Computed values

compound, symmetry, case, functional, remark, result
"aqueous conversion of [As(C2O4)(OH)2]⁻ (seesaw, singlet, ligand bound by 2 carboxyl O) to [As(C2O4)(OH)2]⁻ (trigonal pyramidal, singlet, ligand bound by 1 carboxyl O)", -, "ligand, in any protonation state: oxalate", ωB97M-V/SMD//B3LYP-D4 with 12 explicit outer waters and a learned potential's vibrations, not checked against measurements; unsure by about 10 kJ/mol, standard Gibbs free energy change at 25 °C 6.0 kJ/mol
GaAs (gallium arsenide), -, "pair made of a gallium antisite on the arsenic site and a gallium antisite on the arsenic site (GaAs–GaAs), charge 0, spin 1, about Cs symmetry, nucleus: Ga with 4 Ga at 2.40 to 2.57 Å, part of the defect and with the most spin, mean of 2 alike", DD-PBE0 on HSE06 geometries, the ground state is unsure; the isotropic part lacks core polarization, ⁶⁹Ga isotropic hyperfine coupling -31.6 MHz; anisotropic part (A∥ − a_iso)/2 of the ⁶⁹Ga hyperfine interaction 35.8 MHz
amorphous indium gallium zinc oxide with an atomic ratio of In:Ga:Zn = 3:1:1, -, "O atom (bonded to 2 In, 1 Ga and 1 Zn; 3.99 Å from the defect) at interstitial H (charge -1; as a hydroxyl; nearest metals In at 2.7 Å, In at 2.7 Å, In at 2.7 Å, In at 2.8 Å and Ga at 3.1 Å)", r2SCAN meta-GGA, "not checked against measurements; a learned potential made the glass; metals trap two of the electrons, and in HSE06 such forms are almost never as stable as charge +1; includes a lasting rearrangement of the glass; without the cell's charged background, about 0.2 eV higher per unit of positive charge; with the core hole its sign may differ", "ΔE_B(O 1s, initial state) with respect to the pristine-film O average 0.45 eV; initial-state O 1s core-level binding energy shift relative to the same atom in the defect-free structure 0.13 eV"
reaction HfH(cyclo[CCHCHCHCH])(NH)* → Hf(cyclo[CCHCHCHCH])(NH)* + H* on Hf/N-terminated HfN(100), -, -, RPBE//rev-vdW-DF2, this method puts whole depositions too far uphill, reaction energy with each species adsorbed separately 0.79 eV
elementary step SiH3CH3* → CH3* + SiH3* over the Si termination of Mo3Si(110) in the presence of preadsorbed chlorine (8.9 atoms/nm²), -, 1.35 nm² cell, RPBE//rev-vdW-DF2, "not checked against measurements; the layer rearranges into a higher form than its reference, and a lower one may exist", reaction energy with each species adsorbed separately 3.12 eV
hydroxylated α-cristobalite SiO2(101) with 4.9 single silanols per nm², -, "reaction O-TaCl4* + AlHMe2 → O-TaHCl3* + AlMe2Cl (ligand swap with a co-reactant; following O-H* + TaCl5 → O-TaCl4* + HCl; the grafted Ta is bonded to one O and one OH of the surface), 1.63 nm² cell", RPBE//r2SCAN+rVV10, not checked against measurements, "energy change on going from the separated reactants to the separated products -0.43 eV; overall reaction energy at the best site found, separated reactants to separated products -0.72 eV; reaction energy excluding product desorption (separated reactants to adsorbed products) -0.97 eV; desorption energy of the volatile product 0.53 eV"
AlN (aluminum nitride), -, "arsenic at the aluminum position (AsAl), charge +1, spin 1/2, about Cs symmetry, nucleus: Al with 4 N at 1.88 to 1.90 Å, 8.01 Å from the atom with the most spin, mean of 2 alike", r2SCAN on HSE06 geometries, "this charge is never the stable one; rough, as it's sensitive to the k-mesh; the isotropic part lacks core polarization", a_iso(²⁷Al) 6.47 MHz; ²⁷Al dipolar hyperfine coupling b (A_∥ = a_iso + 2b) 0.31 MHz
a shorted capacitor of wurtzite AlN (0001) between Pt(111) electrodes, -, "8 cation planes thick, fcc Pt strained to fit the film, single domain, with 1/3 F added for each outermost cation at its top interface, polarized away from the top interface", r2SCAN+rVV10, not checked against measurements, mean out-of-plane polar shift between the cation and anion sublattices in the bulk 0.59 Å
Ga DB (N_3 back-bonds) with added F near the HfO2/GaN(0001) interface, -, "0.7 Å into the GaN from interface 1, the Ga face, (0001), of GaN against HfO2", HISS, "one site in one model; the site was built around H, so may be tight; a lower structure may be missing; the passivant also bonds to other atoms; not checked against measurements", "energy released on binding a free F atom, with the defect in charge state 0 both before and after 5.97 eV; binding energy relative to an isolated F atom (positive if bound) with the Fermi level at the valence band maximum of GaN 2.62 eV; binding energy relative to an isolated F atom with the Fermi level at midgap of GaN (positive = bound) 4.65 eV; F binding energy relative to the gas-phase atom (positive when bound, electron chemical potential at the GaN CBM) 5.76 eV"
Nb at the Σ5 (310)[001] symmetric tilt grain boundary in fcc Rh, -, one solute atom per 0.91 nm², DFT (PBEsol), only its sign in r2SCAN was checked against measurements, "Rice-Wang change in work of separation per solute atom, solute at its most stable site on either fracture surface (negative if embrittling) -0.14 eV"
H_i in a-In-Sn-Zn-O (In:Sn:Zn = 1:1:1), -, 150-atom sample no. 3, HISS, a learned potential made the glass; not checked against measurements, "(+1/-1) transition level below the conduction band minimum (most stable site for each charge state, hydride only for charge -1) -0.77 eV; (+1/-1) charge transition level below the conduction band minimum, between the most stable site of each charge state -0.01 eV"
c-indium oxide, -, "pair made of zinc at the indium position and magnesium at the indium position (ZnIn–MgIn), charge -1, spin 1/2, on the In site with 6 O at a mean 2.18 Å and the In site with 6 O at a mean 2.19 Å, about C1 symmetry, nucleus: In with 6 O at 2.13 to 2.25 Å, 4.8 Å from the atom with the most spin", HSE06 hybrid DFT, this charge is never the stable one, ∫(ρ↑ − ρ↓) dV over the atom's Voronoi cell 0.000 electrons; s-orbital spin population in the atom's PAW sphere -0.001 electrons; integrated d spin density inside the atomic PAW sphere 0.001 electrons
"Ge(100)-(2×1), with one SH and one H on each dimer, and every SH on the same side of the row", -, "band of the S-H stretch of weakly hydrogen-bonded SH bonded to Ge (one mode per cell) at the reacting site after the step S-H* + MoO2Cl2 → S-MoO2Cl* + HCl, 1.3 nm² cell", r2SCAN+rVV10, the product may have lower forms, ν̃_harm 2603 cm^-1; harmonic vibrational frequency upon H-to-D isotopic substitution 1869 cm^-1
amorphous SiOₓ with x = 1.5 (modelled as Si44O66), -, "one NH3 molecule, at one cell's lowest site, centred 2.34 Å from the nearest atom of the undisturbed glass, closest contact N to Si 2.04 Å, at rest", r2SCAN+rVV10, the glass is a bond-switching model, 7th highest harmonic normal-mode frequency of the gas species with the glass network fixed 770 cm^-1; 8th highest harmonic normal-mode frequency of the gas species with the glass network fixed 730 cm^-1; 9th highest harmonic normal-mode frequency of the gas species with the glass network fixed 380 cm^-1; 10th highest harmonic normal-mode frequency of the gas species with the glass network fixed 280 cm^-1; 11th highest harmonic normal-mode frequency of the gas species with the glass network fixed 210 cm^-1; 12th highest harmonic normal-mode frequency of the gas species with the glass network fixed 180 cm^-1
monoclinic gallium oxide, -, "pair made of lithium at the gallium position and iron at the gallium position (LiGa–FeGa), charge 0, spin 5/2, on the Ga site with 4 O at a mean 1.84 Å and the Ga site with 6 O at a mean 2.00 Å, about C1 symmetry, nucleus: Ga with 6 O at 1.92 to 2.09 Å, 5.61 Å from the atom with the most spin", PBEsol on HSE06 geometries, not a gapped ground state in this method, ⁶⁹Ga nuclear quadrupole coupling eQV_zz/h 10.8 MHz; ∫(ρ↑ − ρ↓) dV over the atom's Voronoi cell -0.005 electrons
GeTe (germanium telluride), R3m, "polar rhombohedral structure, in shear on (10-11) along [-12-10], other stresses relaxed", r2SCAN meta-GGA, not checked against measurements; the functionals may not fail in the same way; the crystal gives way abruptly, engineering shear strain γ_m corresponding to the stress maximum 5.7 %